[MACE-MPA-0 (machine-learned potential)] ZrIn3N4 (Pm-3m, no. 221): longitudinal wave speed cL in a polycrystal = 5.687 km/s, transverse acoustic velocity vT in polycrystalline form = 2.994 km/s, Debye temperature from elastic constants = 422.4 K
[PBE] HfTaCr4 (P63/mmc, no. 194): maximum local spin moment = 0.000 μB